{"compound": "hexagonal WP", "space_group": "P6̄m2", "system": "(112̄0) surface, thickness t = 4.8 Å", "method": "revPBE", "DOS within ~0.2 eV of E_F [states/eV per atom]": 0.265}